{"compound": "MoRh₃", "space_group": "Pm3̄m", "method": "GGA-PBEsol", "incompressibility [GPa]": 303}